At the HSE06 hybrid DFT level, an N dangling bond (backed by two Si) with S in place of the N near the interface of nitrided SiO2 on Si0.75Ge0.25(110) strained to Si (Si0.75Ge0.25 side of interface 2, d = 0.2 Å) (remark: one site in one model; the defect moves or rebonds away from this site; not checked against measurements) shows a passivation reaction energy (negative if exothermic) exchanging atoms with orthorhombic S8 and N2 molecules (Fermi level at mid-gap of Si0.75Ge0.25) of 0.05 eV.